Calculated properties

atomic S adsorbed on bare cubic TaN(100), distorted, surface coverage 0.65 /nm²
functional: vdW-DF2
remark: the thin slab distorts; the surface is metastable, as it has a lower form
shortest S-Ta bond length between adsorbate and surface: 2.20 angstrom